Calculated properties

Within r²SCAN on r²SCAN+rVV10 geometries, a free-standing (01-12)-cut membrane of corundum-structured Al2O3 (R-3c) comprising 8 cationic layers (4.8 × 4.8 × 13.0 Å indexing cell, p(2×2), bare, 2 Mg_Al with 1 V_O per 97 Å² cell, dopants in the sub-surface cation layer) (remark: the same calculation in r2SCAN+rVV10 missed its lab check; includes a move of the O vacancy to the surface) is found to have an E_seg, energy with the dopant at the segregated site minus that with it at the film center of -0.954 eV per Mg.